DFT results

Si₃GeS₄Se₄ (Imm2)
functional: HSE06+D3(BJ)
ΔE_f: -0.59 eV per atom